First-principles data

PBEsol ΔSCF on r²SCAN+rVV10 geometries run on OH-terminated α-quartz SiO₂(0001) with 9.7 OH nm⁻² as geminal silanols, C atom (in C12H31N4W; bonded to 3 H and N; C-N 1.47 Å; one of 2 alike) of reacted W(NtBu)2(NMe2)2 (turned into C12H31N4W (with H from the slab, on O)), adsorption density 0.70 nm⁻² (remark: not checked against measurements; other products may be lower) finished: core-level C 1s binding-energy shift (relative to C bonded to 3 H and N in gaseous W(NtBu)2(NMe2)2) = 0.24 eV